{"formula": "MgHgS2", "sg": "P-4m2", "case": "at 2 GPa", "xc": "DFT (r2SCAN)", "computed band gap [eV]": 1.60}
{"formula": "ordered LaSn0.25Ge0.75", "sg": "Cm, no. 8", "case": "(010)-plane biaxial strain: -3%", "xc": "DFT (r2SCAN)", "computed band gap [eV]": 0.00}